{"compound": "francium copper fluoride Fr2CuF5", "space_group": "P4/mmm", "system": "O-for-F substitution (5-fold site), 20% O doping", "method": "r2SCAN+D3(BJ)", "remark": "doubtful", "density of states within about 0.4 eV of the Fermi level [states/eV per atom]": 0.379, "spin polarisation near the Fermi level [%]": -4.05}
{"compound": "ordered TiPdAuIn0.5Al0.5", "space_group": "P-4m2", "system": "neutral In antisite on the Al site, simulation box of 32 atoms", "method": "PBEsol", "density of states within about 0.4 eV of the Fermi level [states/eV per atom]": 0.591}
{"compound": "Ti3Te2Se2", "space_group": "Pm", "method": "PBEsol", "density of states within about 0.4 eV of the Fermi level [states/eV per atom]": 0.609}
{"compound": "Pd-Zn-Ga-Sn compound Pd4Zn2GaSn", "space_group": "P4/mmm", "system": "Cd-for-Zn substitution (14-fold site), 1 of 8 replaced", "method": "r2SCAN+rVV10", "density of states within about 0.4 eV of the Fermi level [states/eV per atom]": 0.348}
{"compound": "palladium nickel germanide PdNi2Ge4", "space_group": "R-3m", "system": "neutral Ge monovacancy (6-fold site), simulation box of 28 atoms", "method": "HISS", "density of states within about 0.4 eV of the Fermi level [states/eV per atom]": 0.271}
{"compound": "titanium aluminum carbide Ti5Al2C3", "space_group": "R-3m", "method": "SOGGA", "density of states within about 0.4 eV of the Fermi level [states/eV per atom]": 0.351}
{"compound": "ScNi2Ag", "space_group": "P4/mmm", "system": "Hf substituting for Sc, 1 in 8", "method": "r2SCAN", "density of states within about 0.4 eV of the Fermi level [states/eV per atom]": 0.491}
{"compound": "Nb2Co12P7", "space_group": "P-6", "method": "HSE06", "density of states within about 0.4 eV of the Fermi level [states/eV per atom]": 0.220, "spin polarisation near the Fermi level [%]": 22.53, "largest spin moment on one atom [μB]": 1.607}
{"compound": "Li2Ga22Ge3", "space_group": "P1", "system": "close pair", "method": "HSE06", "remark": "doubtful", "density of states within about 0.4 eV of the Fermi level [states/eV per atom]": 0.285}
{"compound": "A15 V3Sn", "system": "In-for-vanadium substitution, 1 of 24 replaced", "method": "HSE06", "remark": "doubtful: the cell isn't fully relaxed", "density of states within about 0.4 eV of the Fermi level [states/eV per atom]": 0.594}
{"compound": "Ti2Ru", "space_group": "P4/mmm", "system": "Ag substituting for Ru, 1 in 8", "method": "OFR2", "density of states within about 0.4 eV of the Fermi level [states/eV per atom]": 0.890}
{"compound": "ordered Hf0.5Ti0.5N", "space_group": "P-3m1", "method": "r2SCAN", "density of states within about 0.4 eV of the Fermi level [states/eV per atom]": 0.352}
{"compound": "Ca-Cd-Ag compound Ca2CdAg", "space_group": "P4/mmm", "method": "r2SCAN+SOC", "density of states within about 0.4 eV of the Fermi level [states/eV per atom]": 0.672}
{"compound": "vanadium gold silicide V6AuSi", "space_group": "Pm-3", "system": "neutral Si antisite on the Au site, simulation box of 32 atoms", "method": "PBEsol", "density of states within about 0.4 eV of the Fermi level [states/eV per atom]": 1.194, "net spin moment of the cell [μB]": 0.001, "largest spin moment on one atom [μB]": 0.000}
{"compound": "BaNi2SnSb", "space_group": "P4/nmm", "method": "optB88-vdW", "density of states within about 0.4 eV of the Fermi level [states/eV per atom]": 0.697}
{"compound": "Ta-Ti-Sn-Pb compound Ta4Ti2SnPb", "space_group": "C2", "method": "HSE06", "density of states within about 0.4 eV of the Fermi level [states/eV per atom]": 0.867}
{"compound": "Sc2FeS4", "space_group": "I41/amd", "system": "neutral Cu interstitial, 28-atom cell", "method": "PBEsol", "density of states within about 0.4 eV of the Fermi level [states/eV per atom]": 0.376, "spin polarisation near the Fermi level [%]": -93.57, "net spin moment of the cell [μB]": 15, "largest spin moment on one atom [μB]": 3.163}
{"compound": "yttrium niobium nitride YNbN2", "space_group": "P6_3/mmc", "method": "AM05", "density of states within about 0.4 eV of the Fermi level [states/eV per atom]": 0.031}
{"compound": "lanthanum yttrium tin nitride La2YSnN", "space_group": "P2/m", "system": "Zr-for-Y substitution, 1 of 6 replaced", "method": "r2SCAN", "density of states within about 0.4 eV of the Fermi level [states/eV per atom]": 0.716}
{"compound": "Ge3Si6C", "space_group": "Imm2", "method": "GFN1-xTB (tight binding)", "density of states within about 0.4 eV of the Fermi level [states/eV per atom]": 0.089}
{"compound": "Ti-Mo compound TiMo3", "space_group": "Fm-3m", "system": "Ta-for-Ti substitution, 1 of 8 replaced", "method": "r2SCAN+SOC", "density of states within about 0.4 eV of the Fermi level [states/eV per atom]": 0.758}
{"compound": "yttrium scandium aluminum carbide YSc2AlC", "space_group": "P4/mmm", "system": "Zr-for-Y substitution, 1 of 8 replaced", "method": "PBEsol", "remark": "doubtful: the average over energy may be far from the value at the Fermi level itself, and can even change the other way", "density of states within about 0.4 eV of the Fermi level [states/eV per atom]": 0.380}
{"compound": "ordered Hf0.5Ti0.5Al2", "space_group": "F-43m", "system": "neutral Ti antisite on the Hf site, simulation box of 48 atoms", "method": "HSEsol", "density of states within about 0.4 eV of the Fermi level [states/eV per atom]": 0.257}
{"compound": "Mg-Sc-Pd compound Mg2ScPd", "space_group": "Cmcm", "method": "r2SCAN+rVV10+SOC", "density of states within about 0.4 eV of the Fermi level [states/eV per atom]": 0.596}